Within r2SCAN, ErPdZn (space group P-62m) is found to have a single-crystal elastic constant C11 of 139 GPa, a single-crystal elastic constant C12 of 81.3 GPa, a single-crystal elastic constant C13 of 89.4 GPa, a single-crystal elastic constant C33 of 115 GPa and a single-crystal elastic constant C44 of 30.1 GPa. Within r2SCAN, SrPtIn4 (space group Cmcm) is found to have an absorption cross section per particle volume (C_abs/V) for a small sphere immersed in water, 400 to 700 nm of 18 μm²/μm³ and an absorption cross section per particle volume (C_abs/V) for a small sphere immersed in water, 700 to 1350 nm of 4.0 μm²/μm³.